{"formula": "Na2BaO", "sg": "No. 129", "xc": "r2SCAN", "bulk modulus K [GPa]": 16}
{"formula": "(101)-oriented YNi2InO7 surface", "sg": "No. 91", "case": "no spin", "xc": "r2SCAN+U", "remark": "may be polar", "surface energy γ [J/m^2]": 1.49}